DFT results

HSE06 predicts that In2Al2NP3 (Amm2) (-4.5% biaxial strain in the (001) plane) has an elastic strain energy of 32.77 meV atom⁻¹ and a mean in-plane normal stress in the tension-positive convention of -5.912 GPa.
HSE06 gives Ti2CSi (P63/mmc) (+1.5% biaxial strain in the (0001) plane) an elastic strain energy of 6.680 meV atom⁻¹ and a mean in-plane normal stress in the tension-positive convention of 5.349 GPa.
PBEsol predicts that Al1 N2 Sc1 (I4₁/amd, no. 141) (+1.5% biaxial strain in the (001) plane) has an elastic strain energy of 5.120 meV atom⁻¹ and a mean in-plane normal stress in the tension-positive convention of 5.551 GPa.
PBEsol predicts that epsilon-In₂S₃ (-1% biaxial strain in the (11-20) plane) has an elastic strain energy of 1.530 meV atom⁻¹ and a mean in-plane normal stress in the tension-positive convention of -1.130 GPa.
BEEF-vdW gives CsRb5Au2Br4 (C2/m) (-1.5% biaxial strain in the (001) plane) an elastic strain energy of 1.090 meV atom⁻¹ and a mean in-plane normal stress in the tension-positive convention of -0.229 GPa.
r2SCAN gives Cd2 Cs1 P2 Rb1 (P4mm, no. 99) (+1.6% biaxial strain in the (001) plane) an elastic strain energy of 2.808 meV atom⁻¹ and a mean in-plane normal stress in the tension-positive convention of 0.935 GPa.
r2SCAN predicts that Al3 As3 In1 Sb1 (P3m1, no. 156) (-3% biaxial strain in the (10-10) plane) has an elastic strain energy of 20.23 meV atom⁻¹ and a mean in-plane normal stress in the tension-positive convention of -4.290 GPa.
rigid-ion Morse (force field) predicts that n = 2 Ruddlesden–Popper Sr₃Ti₂O₇ (+0.8% biaxial strain in the (001) plane) has an elastic strain energy of 1.102 meV atom⁻¹ and a mean in-plane normal stress in the tension-positive convention of 1.642 GPa.
PBEsol predicts that Mg3 O8 Si2 Zn1 (Cm, no. 8) (+1% uniaxial strain along [001]) has an elastic strain energy of 0.781 meV atom⁻¹ and a stress along the uniaxial loading direction (positive for tension) of 2.827 GPa.
r2SCAN predicts that In1 P1 S4 (I4̄, no. 82) (+1% uniaxial strain along [001]) has an elastic strain energy of 0.117 meV atom⁻¹ and a stress along the uniaxial loading direction (positive for tension) of 0.148 GPa.
PET-OMat-S (machine-learned potential) predicts that Cr1 Fe1 Ta2 (Fm3̄m, no. 225) (+2% biaxial strain in the (001) plane) has an elastic strain energy of 14.85 meV atom⁻¹ and a mean in-plane normal stress in the tension-positive convention of 7.974 GPa.
PBEsol gives Ba3SrNb2O9 (P-3m1) (+2% uniaxial strain along [11-20]) an elastic strain energy of 2.800 meV atom⁻¹ and a stress along the uniaxial loading direction (positive for tension) of 2.879 GPa.
PBEsol gives MgZnO2 (P-4m2) (-1.5% biaxial strain in the (001) plane) an elastic strain energy of 1.914 meV atom⁻¹ and a mean in-plane normal stress in the tension-positive convention of -1.566 GPa.
r²SCAN+rVV10 gives Au2 Br5 I3 Tl2 (P1, no. 1) (+3% biaxial strain in the (001) plane) an elastic strain energy of 3.751 meV atom⁻¹ and a mean in-plane normal stress in the tension-positive convention of 0.525 GPa.
r²SCAN+D3(BJ) gives Ga3 Se2 Te1 (Cm, no. 8) (+1% biaxial strain in the (001) plane, other dimensions held) an elastic strain energy of 1.140 meV atom⁻¹ and a mean in-plane normal stress in the tension-positive convention of 0.665 GPa.
AM05 gives Ga2 Se2 Te1 (I4₁md, no. 109) (+1% uniaxial strain along [001], other dimensions held) an elastic strain energy of 0.228 meV atom⁻¹ and a stress along the uniaxial loading direction (positive for tension) of 0.379 GPa.